Computed values

BiAuO$_{2}$ [P4mm, #99]; MACE-MPA-0 (machine-learned potential) (remark: doubtful: it relaxed to a cell whose proportions differ from the given one's by over 8%); formation energy from the elements -0.49 eV atom⁻¹
AlPtMo$_{6}$ [P$\bar{4}$m2, #115], ε = +3% along [100], all other strain components zero; GGA-PBE; density of states N(E) averaged over approximately E$_{F}$ ± 0.4 eV 0.768 states/eV per atom
ordered InP$_{0.75}$Sb$_{0.25}$ [R3m, #160]; GGA-PBEsol; bulk modulus 58 GPa
NbPb$_{2}$BiO$_{6}$ [P4/mmm, #123]; GGA-PBEsol; density of states N(E) averaged over approximately E$_{F}$ ± 0.2 eV 0.225 states/eV per atom
WTaN$_{2}$ [Pmm2, #25], Pmm2 ordered phase, 50% dissimilar pairs; PET-MAD-S 1.6 (machine-learned potential); mean atomic volume 10.4 Å³ per atom
Zn$_{8}$CdMgSe$_{10}$ [P3m1, #156], biaxially strained by +3% in the (10$\bar{1}$0) plane, cell otherwise fixed; r2SCAN meta-GGA; ⟨d$_{NN}$⟩ 2.513 Å; smallest first-neighbour distance of selenium 2.501 Å; largest Se–ligand distance in the first coordination shell 2.715 Å
Ti2Cl3Br3, sheet, +1% biaxial strain in its plane; GGA-PBEsol; total magnetic moment per atom 0.25 μB per atom
potassium iodide [P6$_{3}$/mmc, #194], 3 GPa; GGA-PBE; total (electronic + ionic) dielectric constant 4.6; vs observed: KI (phase not stated) at ambient pressure: static permittivity 5.1 (long-wave electrical value)